{"formula": "melt-quenched amorphous InGaZnO4 (quench rate 270 K/ps)", "case": "interstitial H (charge 0; as H on metal; nearest metals Zn at 1.7 Å, Zn at 1.9 Å, In at 2.7 Å, Ga at 2.9 Å and Ga at 3.1 Å)", "xc": "LAK on r2SCAN geometries", "remark": "not checked against measurements; a learned potential made the glass; the structure isn't a minimum in HSE06; this form is never the stable one in HSE06", "standard deviation of the whole ESR pattern from In, Ga and H hyperfine splittings [mT]": 13.6, "standard deviation of the whole ESR pattern from In, Ga and H hyperfine splittings (without the nucleus that adds most) [mT]": 8.1, "participation ratio of the spin (as a share of a cell of about 170 atoms)": 0.067}